Simulation summary

1. AgPI3 (#2): r²SCAN+rVV10 Bader volume averaged over Ag sites 23.1 Å^3, Bader volume averaged over P sites 21.0 Å^3, Bader volume averaged over I sites 46.2 Å^3
2. Cu9Al2Ge (#123): DFT-r2SCAN Bader volume averaged over Cu sites 13.0 Å^3, Bader volume averaged over Al sites 7.3 Å^3, Bader volume averaged over Ge sites 14.7 Å^3
3. RbCuCl2 (#166): r²SCAN+rVV10 Bader volume averaged over Rb sites 28.7 Å^3, Bader volume averaged over Cu sites 25.0 Å^3, Bader volume averaged over Cl sites 36.3 Å^3
4. Li2Sr4Si4ON8 (P4/mnc): DFT-r2SCAN Bader volume averaged over Li sites 2.7 Å^3, Bader volume averaged over Sr sites 17.3 Å^3, Bader volume averaged over Si sites 3.1 Å^3, Bader volume averaged over O sites 15.4 Å^3, Bader volume averaged over N sites 17.4 Å^3
5. Mg3Fe2O7 (#36): r²SCAN+U Bader volume averaged over Mg sites 4.7 Å^3, Bader volume averaged over Fe sites 6.8 Å^3, Bader volume averaged over O sites 12.7 Å^3
6. Sc7Cl10 (#12): DFT-r2SCAN Bader volume averaged over Sc sites 15.4 Å^3, Bader volume averaged over Cl sites 30.0 Å^3
7. SrMgGe (#189): DFT-r2SCAN Bader volume averaged over Sr sites 20.3 Å^3, Bader volume averaged over Mg sites 9.8 Å^3, Bader volume averaged over Ge sites 47.5 Å^3
8. C17H6F4I2N2O (P-1): r²SCAN+rVV10 Bader volume averaged over C sites 9.7 Å^3, Bader volume averaged over H sites 6.6 Å^3, Bader volume averaged over O sites 18.7 Å^3, Bader volume averaged over N sites 15.2 Å^3, Bader volume averaged over I sites 42.5 Å^3, Bader volume averaged over F sites 15.3 Å^3
9. La2Rh3ZnGe4 (#115): DFT-r2SCAN Bader volume averaged over La sites 21.2 Å^3, Bader volume averaged over Rh sites 20.4 Å^3, Bader volume averaged over Zn sites 15.0 Å^3, Bader volume averaged over Ge sites 17.6 Å^3
10. K3CuP2S7 (#14): r²SCAN+rVV10 Bader volume averaged over K sites 21.4 Å^3, Bader volume averaged over Cu sites 16.8 Å^3, Bader volume averaged over P sites 10.3 Å^3, Bader volume averaged over S sites 31.1 Å^3
11. CuMg14AlO16 (#47): DFT-r2SCAN Bader volume averaged over Cu sites 10.7 Å^3, Bader volume averaged over Mg sites 4.5 Å^3, Bader volume averaged over Al sites 3.3 Å^3, Bader volume averaged over O sites 13.8 Å^3
12. antiperovskite Yb3SnO: DFT-r2SCAN Bader volume averaged over Yb sites 17.4 Å^3, Bader volume averaged over Sn sites 42.7 Å^3, Bader volume averaged over O sites 12.8 Å^3
13. C14H10N2O (#4): r²SCAN+rVV10 Bader volume averaged over C sites 10.2 Å^3, Bader volume averaged over H sites 6.1 Å^3, Bader volume averaged over O sites 18.4 Å^3, Bader volume averaged over N sites 19.0 Å^3
14. Fe5P6TeO24 (#1): r²SCAN+U Bader volume averaged over Fe sites 8.9 Å^3, Bader volume averaged over P sites 2.8 Å^3, Bader volume averaged over Te sites 12.2 Å^3, Bader volume averaged over O sites 15.2 Å^3
15. Pd7Zn (#139): DFT-r2SCAN Bader volume averaged over Pd sites 15.2 Å^3, Bader volume averaged over Zn sites 10.9 Å^3
16. K2TlUBr6 (#12): r²SCAN+U Bader volume averaged over K sites 24.0 Å^3, Bader volume averaged over Tl sites 33.3 Å^3, Bader volume averaged over U sites 22.9 Å^3, Bader volume averaged over Br sites 45.3 Å^3
17. Ni8Ir2Zn (#12): DFT-r2SCAN Bader volume averaged over Ni sites 10.6 Å^3, Bader volume averaged over Ir sites 15.5 Å^3, Bader volume averaged over Zn sites 10.8 Å^3
18. Zr3Pd3Al2 (P63/mcm): DFT-r2SCAN Bader volume averaged over Zr sites 16.2 Å^3, Bader volume averaged over Pd sites 24.4 Å^3, Bader volume averaged over Al sites 10.5 Å^3
19. SrLa3Pt8 (#160): DFT-r2SCAN Bader volume averaged over Sr sites 16.2 Å^3, Bader volume averaged over La sites 19.7 Å^3, Bader volume averaged over Pt sites 20.5 Å^3
20. SrZn2Sn2 (#11): DFT-r2SCAN Bader volume averaged over Sr sites 20.7 Å^3, Bader volume averaged over Zn sites 19.6 Å^3, Bader volume averaged over Sn sites 30.9 Å^3
21. EuPtAs (#109): DFT-r2SCAN Bader volume averaged over Eu sites 19.0 Å^3, Bader volume averaged over Pt sites 25.4 Å^3, Bader volume averaged over As sites 22.2 Å^3
22. LaIr2Ge (I41/amd): DFT-r2SCAN Bader volume averaged over La sites 20.2 Å^3, Bader volume averaged over Ir sites 22.4 Å^3, Bader volume averaged over Ge sites 14.2 Å^3
23. Fr2BeSe2 (C2/m): r²SCAN+rVV10 Bader volume averaged over Fr sites 47.5 Å^3, Bader volume averaged over Be sites 3.0 Å^3, Bader volume averaged over Se sites 48.1 Å^3
24. MgTi3 (#187): DFT-r2SCAN Bader volume averaged over Mg sites 8.8 Å^3, Bader volume averaged over Ti sites 21.6 Å^3
25. Ca4O3(OH)2 (P-3m1): r²SCAN+rVV10 Bader volume averaged over Ca sites 11.6 Å^3, Bader volume averaged over O sites 16.4 Å^3, Bader volume averaged over H sites 2.3 Å^3
26. Rb3CdMn2Cl9 (P-3m1): r²SCAN+U+rVV10 Bader volume averaged over Rb sites 28.2 Å^3, Bader volume averaged over Cd sites 15.1 Å^3, Bader volume averaged over Mn sites 10.9 Å^3, Bader volume averaged over Cl sites 30.2 Å^3
27. CsRa2Ni2F9 (#160): r²SCAN+U Bader volume averaged over Cs sites 28.2 Å^3, Bader volume averaged over Ra sites 25.9 Å^3, Bader volume averaged over Ni sites 8.8 Å^3, Bader volume averaged over F sites 13.5 Å^3
28. BiAs3 (Pmm2): r²SCAN+rVV10 Bader volume averaged over Bi sites 26.4 Å^3, Bader volume averaged over As sites 24.8 Å^3
29. La2CoGeN (P21/m): DFT-r2SCAN Bader volume averaged over La sites 22.5 Å^3, Bader volume averaged over Co sites 16.0 Å^3, Bader volume averaged over Ge sites 28.7 Å^3, Bader volume averaged over N sites 15.1 Å^3
30. VMoRh6 (#187): DFT-r2SCAN Bader volume averaged over V sites 9.2 Å^3, Bader volume averaged over Mo sites 12.3 Å^3, Bader volume averaged over Rh sites 14.7 Å^3
31. C7H14Cl2O3 (#31): r²SCAN+rVV10 Bader volume averaged over C sites 7.9 Å^3, Bader volume averaged over H sites 6.4 Å^3, Bader volume averaged over O sites 13.5 Å^3, Bader volume averaged over Cl sites 31.0 Å^3
32. Sn2P2Se6 (#14): r²SCAN+rVV10 Bader volume averaged over Sn sites 24.2 Å^3, Bader volume averaged over P sites 14.7 Å^3, Bader volume averaged over Se sites 30.1 Å^3